Computed values

compound  symmetry  functional  result
NaMg2PBr2  P-3m1  r2SCAN+rVV10  mass density 2.89 g/cm^3; energy relative to the most stable decomposition products 37 meV per atom; cohesive energy per atom 3.21 eV per atom
Ho-Au compound HoAu3  Pmmn, no. 59  PBE  mass density 15.72 g/cm^3; energy relative to the most stable decomposition products -22 meV per atom; N(E_F) 0.34 per eV per atom
double perovskite Ba2YbRuO6  -  r²SCAN  mass density 7.51 g/cm^3; energy relative to the most stable decomposition products -81 meV per atom; cohesive energy per atom 5.60 eV per atom
YB3O6  Ibam, no. 72  PBE  mass density 3.60 g/cm^3; energy relative to the most stable decomposition products 1 meV per atom; cohesive energy per atom 6.91 eV per atom